Simulation summary

formula & symmetry & functional & distance to the next valence band [eV] \\
\hline
triclinic Li$_2$LaAlH$_8$ & P-1 & r²SCAN & 0.43 \\
orthorhombic SrSc$_2$O$_4$ & Pnma & r²SCAN & 0.00 \\
C4H5AgN4S2 & P-1 & r2SCAN+rVV10 & 0.23 \\
rhombohedral K$_2$NiTeO$_6$ & R3 & r2SCAN+U & 0.22 \\
tetragonal Ba$_3$OsO$_7$ & P4/mbm & r²SCAN & 0.00 \\
triclinic C$_{13}$H$_9$N$_3$O$_6$S$_4$ & P-1 & r2SCAN+rVV10 & 0.05 \\
monoclinic Rb$_3$LaAc$_2$Te$_6$ & C2/m & r2SCAN+rVV10 & 0.00 \\
rhombohedral RbTbO$_2$ & R-3m & r²SCAN & 0.00 \\